At the r2SCAN level, Ce₄N₃F(201) surface [#65] shows a surface energy of 0.90 J/m².
At the r2SCAN level, La₂PtSi₂(201̄) surface [#12] shows a surface energy of 0.63 J/m².
At the r2SCAN level, Pd₅Ge(001) surface [#12] shows a surface energy of 1.51 J/m².
At the r2SCAN level, Sc₂Hf₂N₃(201) surface [#12] shows a surface energy of 1.97 J/m².
At the r2SCAN level, scheelite-type silver perrhenate(112) surface shows a surface energy of 0.25 J/m².
According to r2SCAN, Cu3Au-type VPt₃(211) surface has a surface energy of 2.26 J/m².
At the r2SCAN level, Sr₆Nb₂O₁₁(103̄) surface [#1] (remark: perhaps lowered by a distortion) shows a surface energy of 1.02 J/m².
According to r2SCAN, NiCrTe₄(100) surface [#12] has a surface energy of 0.09 J/m².
According to r2SCAN, V₅B₆(101) surface [#65] has a surface energy of 3.36 J/m².
At the r2SCAN level, magnesium zirconate(011̄2) surface [#161] (remark: may be polar) shows a surface energy of 1.89 J/m².
According to r2SCAN, ZnBeGe₂N₄(100) surface [#7] has a surface energy of 1.94 J/m².
According to r2SCAN, CaCu5-type SrCu₅(202̄1) surface has a surface energy of 1.12 J/m².